Simulation summary

Crystal	Space group	Case	Functional	Electron effective mass [electron masses]
Cu2 Hg1 S2 Se1 Si1 Te1	Cm, no. 8	+1% [001] uniaxial strain	hybrid DFT (HSE06)	0.17